Computed values

According to GGA-PBEsol, Y₄CBi₂ (Fmmm) has a density of states N(E) averaged over approximately EF ± 0.4 eV of 0.695 states/eV per atom. According to GGA-PBEsol, a neutral missing Pt atom in Pd₂PtBa₄ (I4̄2d) (28-atom cell) has a density of states N(E) averaged over approximately EF ± 0.4 eV of 0.556 states/eV per atom. According to BEEF-vdW, CuHf₄P (P4/mcc) has a density of states N(E) averaged over approximately EF ± 0.4 eV of 0.832 states/eV per atom. At the r²SCAN level, Ni substituting for Ge in Cr3Ge (Pm-3n) (1 in 8) shows a density of states N(E) averaged over approximately EF ± 0.4 eV of 0.729 states/eV per atom.